Simulation summary

Task: estimate the r2SCAN result for B2 AlSc.
Answer: R(450 nm) 55 %, R(550 nm) 61 %, R(633 nm) 62 % and R(650 nm) 61 %

Q: What does r2SCAN give for TiPt14Cu in P4/mmm?
A: The R(450 nm) is 70 %, the R(550 nm) is 74 %, the R(633 nm) is 75 % and the R(650 nm) is 75 %.

Q: What does r2SCAN give for TiNb11 in Cmmm?
A: The R(450 nm) is 56 %, the R(550 nm) is 52 %, the R(633 nm) is 55 % and the R(650 nm) is 56 %.

Q: What does r2SCAN give for HfTa2Al2 in P4/mbm?
A: The R(450 nm) is 46 %, the R(550 nm) is 44 %, the R(633 nm) is 43 % and the R(650 nm) is 43 %.

Q: What does r2SCAN give for YScAu in P-62m?
A: The R(450 nm) is 47 %, the R(550 nm) is 44 %, the R(633 nm) is 54 % and the R(650 nm) is 55 %.

Task: estimate the r2SCAN result for AuFePt₂ in R3̄m.
Answer: R(450 nm) 56 %, R(550 nm) 65 %, R(633 nm) 69 % and R(650 nm) 69 %

Q: What does r2SCAN give for AlN₂Zr₄ in Cmcm?
A: The R(450 nm) is 47 %, the R(550 nm) is 48 %, the R(633 nm) is 50 % and the R(650 nm) is 50 %.

Task: estimate the r2SCAN result for BaScZn4 in P6/mmm.
Answer: R(450 nm) 46 %, R(550 nm) 46 %, R(633 nm) 48 % and R(650 nm) 51 %

Task: estimate the r2SCAN result for CdPrTl in P6₃/mmc.
Answer: R(450 nm) 50 %, R(550 nm) 50 %, R(633 nm) 50 % and R(650 nm) 51 %

Task: estimate the r2SCAN result for Al₄Ni₂ScY in Amm2.
Answer: R(450 nm) 51 %, R(550 nm) 53 %, R(633 nm) 56 % and R(650 nm) 57 %

Task: estimate the r2SCAN result for Zr2AlSi2 in C2/c.
Answer: R(450 nm) 49 %, R(550 nm) 49 %, R(633 nm) 50 % and R(650 nm) 51 %

Q: What does r2SCAN give for Au₃La₄Rh in Pmm2?
A: The R(450 nm) is 43 %, the R(550 nm) is 49 %, the R(633 nm) is 55 % and the R(650 nm) is 55 %.

Task: estimate the r2SCAN result for C₃CsMnN₃ in Fm3̄m.
Answer: R(450 nm) 11 %, R(550 nm) 8 %, R(633 nm) 5 % and R(650 nm) 4 %

Task: estimate the r2SCAN result for Er₂Mo₃Si₄ in P2₁/c.
Answer: R(450 nm) 47 %, R(550 nm) 48 %, R(633 nm) 49 % and R(650 nm) 49 %

Q: What does r2SCAN give for GaLaSiY in Amm2?
A: The R(450 nm) is 48 %, the R(550 nm) is 45 %, the R(633 nm) is 47 % and the R(650 nm) is 47 %.

Task: estimate the r2SCAN result for Al₄GaLa₂Pd₃ in P4̄m2.
Answer: R(450 nm) 52 %, R(550 nm) 57 %, R(633 nm) 58 % and R(650 nm) 60 %

Q: What does r2SCAN give for Ba2Pd6SiB in R-3m?
A: The R(450 nm) is 43 %, the R(550 nm) is 50 %, the R(633 nm) is 49 % and the R(650 nm) is 48 %.

Q: What does r2SCAN give for CoLaMg₃ in P2₁/m?
A: The R(450 nm) is 61 %, the R(550 nm) is 62 %, the R(633 nm) is 63 % and the R(650 nm) is 63 %.

Q: What does r2SCAN give for Cu3Te2Se in Imm2?
A: The R(450 nm) is 16 %, the R(550 nm) is 76 %, the R(633 nm) is 83 % and the R(650 nm) is 85 %.

Task: estimate the r2SCAN result for Cu3Ag in P-1.
Answer: R(450 nm) 56 %, R(550 nm) 67 %, R(633 nm) 75 % and R(650 nm) 79 %

Q: What does r2SCAN give for CuLa₃Ru in C2/m?
A: The R(450 nm) is 57 %, the R(550 nm) is 59 %, the R(633 nm) is 58 % and the R(650 nm) is 58 %.

Task: estimate the r2SCAN result for GaSiV₆ in Pm3̄.
Answer: R(450 nm) 57 %, R(550 nm) 60 %, R(633 nm) 60 % and R(650 nm) 60 %

Q: What does r2SCAN give for Al₂Mg₂Zn in P4/mbm?
A: The R(450 nm) is 78 %, the R(550 nm) is 78 %, the R(633 nm) is 77 % and the R(650 nm) is 76 %.

Q: What does r2SCAN give for SrPt2Ga2 in P4/nmm?
A: The R(450 nm) is 56 %, the R(550 nm) is 61 %, the R(633 nm) is 63 % and the R(650 nm) is 63 %.

Task: estimate the r2SCAN result for Ca₂Ga₃Ni in P6₃/mmc.
Answer: R(450 nm) 55 %, R(550 nm) 53 %, R(633 nm) 57 % and R(650 nm) 57 %

Task: estimate the r2SCAN result for Ba₂NiPt₃Sn₄ in P4̄m2.
Answer: R(450 nm) 45 %, R(550 nm) 55 %, R(633 nm) 62 % and R(650 nm) 63 %

Q: What does r2SCAN give for CaCuMg in P2₁/c?
A: The R(450 nm) is 69 %, the R(550 nm) is 79 %, the R(633 nm) is 80 % and the R(650 nm) is 80 %.

Q: What does r2SCAN give for Au₃Na₂Si₂ in C2/m?
A: The R(450 nm) is 48 %, the R(550 nm) is 48 %, the R(633 nm) is 50 % and the R(650 nm) is 50 %.

Q: What does r2SCAN give for Al₆CaPt in P4/mmm?
A: The R(450 nm) is 55 %, the R(550 nm) is 54 %, the R(633 nm) is 48 % and the R(650 nm) is 47 %.

Task: estimate the r2SCAN+rVV10 result for Y5Bi4As in I4/mmm.
Answer: R(450 nm) 40 %, R(550 nm) 41 %, R(633 nm) 40 % and R(650 nm) 40 %

Task: estimate the r2SCAN result for CInScZr₂ in P4/mmm.
Answer: R(450 nm) 60 %, R(550 nm) 51 %, R(633 nm) 47 % and R(650 nm) 46 %

Task: estimate the r2SCAN result for La₂Ni in Cmcm.
Answer: R(450 nm) 56 %, R(550 nm) 61 %, R(633 nm) 62 % and R(650 nm) 62 %